RuAl (ruthenium aluminide) (space group Pm-3m), randomly distributed substitutional Ti on Al sites, c = 6.1/100 per lattice site, or 12% relative to Al sites only, static ions, directional average; LDA + Kubo-Greenwood on PBEsol geometries; ρ_res: 19.1 uOhm cm; ρ_res/c (c = defect concentration): 3.1 μΩ cm per % of sites
CuAl2 (copper dialuminide) (space group I4/mcm), randomly distributed F interstitials, mean over directions with stationary atoms, 6.2 defects for every 100 sites of the host lattice; PBEsol + Kubo-Greenwood (remark: not checked against measurements); ρ_res: 20.6 uOhm cm; ρ_res/c (c = defect concentration): 3.3 μΩ cm per % of sites
TiSi2 (space group Fddd), randomly placed Zn atoms on Si sites, 11.9 per 100 lattice sites, or 18% of the Si sites, atoms at rest, averaged over directions; r2SCAN + Kubo-Greenwood on PBEsol geometries; ρ_res: 64.8 uOhm cm; ρ_res/c (c = defect concentration): 5.4 μΩ cm per % of sites
Ta (tantalum) (space group Im-3m), randomly distributed substitutional Sb on Ta sites, mean over directions with stationary atoms, 3.0 defects for every 100 sites of the host lattice; LDA + Kubo-Greenwood on PBEsol geometries; ρ_res: 20.0 uOhm cm; ρ_res/c (c = defect concentration): 6.7 μΩ cm per % of sites
Mo (molybdenum) (space group Im-3m), randomly distributed substitutional Ni on Mo sites, mean over directions with stationary atoms, 3.0 defects for every 100 sites of the host lattice; r2SCAN + Kubo-Greenwood on PBEsol geometries; ρ_res: 18.8 uOhm cm; ρ_res/c (c = defect concentration): 6.3 μΩ cm per % of sites
Ir (iridium) (space group Fm-3m), randomly distributed substitutional Ge on Ir sites, mean over directions with stationary atoms, 5.8 defects for every 100 sites of the host lattice; LDA + Kubo-Greenwood on PBEsol geometries; ρ_res: 25.2 uOhm cm; ρ_res/c (c = defect concentration): 4.4 μΩ cm per % of sites
NiSi (space group Pnma), randomly placed In atoms on Si sites, 12.0 per 100 lattice sites, or 24% of the Si sites, atoms at rest, averaged over directions; PBEsol + Kubo-Greenwood (remark: a cell changed shape, which a film might not allow); ρ_res: 53.7 uOhm cm; ρ_res/c (c = defect concentration): 4.5 μΩ cm per % of sites
NiAl (nickel monoaluminide) (space group Pm-3m), randomly distributed substitutional B on Al sites, c = 11.8/100 per lattice site, or 24% relative to Al sites only, static ions, directional average; PBEsol + Kubo-Greenwood (remark: the lattice partly rebuilt itself on relaxing; not fully relaxed); ρ_res: 76.1 uOhm cm; ρ_res/c (c = defect concentration): 6.5 μΩ cm per % of sites
Al (aluminum) (space group Fm-3m), randomly distributed substitutional Co on Al sites, 12.0 per 100 host sites, ferromagnetic initial configuration, static lattice, directionally averaged, two-current model; r2SCAN + Kubo-Greenwood on PBEsol geometries (remark: spin mixing could raise it; this functional tends to overestimate metals' moments); ρ_res: 44.5 uOhm cm; ρ_res/c (c = defect concentration): 3.7 μΩ cm per % of sites
amorphous W72Si18C10, melt-quenched, atoms at rest; r2SCAN + Kubo-Greenwood on PBEsol geometries (remark: this method missed its lab check on glasses; a learned potential made the glass); residual dc resistivity: 163 uOhm cm
structurally amorphous W36Si24C40, melt-quenched, frozen ions; r2SCAN + Kubo-Greenwood on PBEsol geometries (remark: this method missed its lab check on glasses; glasses richer in Si come out far too low; some light atoms bonded to each other; a learned potential made the glass); residual dc resistivity: 265 uOhm cm
Zr2Si (dizirconium silicide) (space group I4/mcm), randomly distributed substitutional Zr on Si sites, c = 6.2/100 per lattice site, or 19% relative to Si sites only, static ions, directional average; PBEsol + Kubo-Greenwood; ρ_res: 175 uOhm cm; ρ_res/c (c = defect concentration): 28 μΩ cm per % of sites